DFT results

1. Hg2UO4 (P2/m): r2SCAN+D4 magnetic moment 0.00 Bohr magnetons per atom
2. Cr1 O12 Sc6 (R-3): r²SCAN magnetic moment 0.00 Bohr magnetons per atom
3. Al1 Li2 Si2 Zn1 (P-4m2): r²SCAN magnetic moment 0.00 Bohr magnetons per atom
4. Ag1 Lu1 Se2 (P212121): r2SCAN+rVV10 magnetic moment 0.00 Bohr magnetons per atom
5. Na2CaCdAs2 (Pmc21): r²SCAN magnetic moment 0.00 Bohr magnetons per atom
6. Cd1 Na7 (Fm-3m): PBE magnetic moment 0.00 Bohr magnetons per atom
7. Rb6HgS4 (P63mc): r2SCAN+rVV10 magnetic moment 0.00 Bohr magnetons per atom
8. MgPt4AlSi (P4/mmm): PBEsol magnetic moment 0.00 Bohr magnetons per atom
9. Ba2 Mg1 P2 (Ibam): r²SCAN magnetic moment 0.00 Bohr magnetons per atom
10. Hg1 S4 Sn1 Tl2 (I-42m): r²SCAN magnetic moment 0.00 Bohr magnetons per atom
11. N2 Si1 Ti3 (P-3m1): r²SCAN magnetic moment 0.00 Bohr magnetons per atom
12. Na5As2H (R3m): PBEsol magnetic moment 0.00 Bohr magnetons per atom
13. Li2 Mg1 O3 Pd1 (Pmm2): r²SCAN magnetic moment 0.00 Bohr magnetons per atom
14. Rb6O2Te (P-31m): r2SCAN+rVV10 magnetic moment 0.00 Bohr magnetons per atom
15. ZnAs2 (P21/c): r2SCAN+rVV10 magnetic moment 0.00 Bohr magnetons per atom
16. Al1 C2 N4 Na1 (C2/m): r2SCAN+rVV10 magnetic moment 0.00 Bohr magnetons per atom
17. In2 S4 Si1 (P2): r2SCAN+rVV10 magnetic moment 0.00 Bohr magnetons per atom
18. Bi1 F2 Rb1 S1 (C2/m): r2SCAN+rVV10 magnetic moment 0.00 Bohr magnetons per atom
19. Ge2 Mn3 Te5 (P-3m1): r2SCAN+rVV10 magnetic moment 0.00 Bohr magnetons per atom
20. fergusonite SmNbO4: r²SCAN (remark: 4f moments left out) magnetic moment 0.00 Bohr magnetons per atom
21. F1 O1 Sc1 (R-3m): r2SCAN+D4 magnetic moment 0.00 Bohr magnetons per atom
22. NaPdIn2 (P4/mmm): r2SCAN+rVV10 magnetic moment 0.00 Bohr magnetons per atom
23. PbV2O6 (C2/m): r2SCAN+rVV10 magnetic moment 0.00 Bohr magnetons per atom
24. Be1 Mg1 O4 Si1 (I-4): r²SCAN magnetic moment 0.00 Bohr magnetons per atom
25. PdSbPo (R3): PBEsol magnetic moment 0.00 Bohr magnetons per atom
26. Hf2 N1 Zr1 (P63/mmc): r²SCAN magnetic moment 0.00 Bohr magnetons per atom
27. HfTiOs2 (Fm-3m): r²SCAN magnetic moment 0.00 Bohr magnetons per atom
28. Na2IrC (P-3m1): r2SCAN+rVV10 magnetic moment 0.00 Bohr magnetons per atom
29. CsKAu (Cmcm): r²SCAN magnetic moment 0.00 Bohr magnetons per atom
30. ordered Mg0.25Zn0.75O (Pmn21): r2SCAN+rVV10 magnetic moment 0.00 Bohr magnetons per atom
31. MnPdSi (P-62m): r²SCAN magnetic moment 0.00 Bohr magnetons per atom
32. Na2Ca2Br3Cl3 (R3): r²SCAN magnetic moment 0.00 Bohr magnetons per atom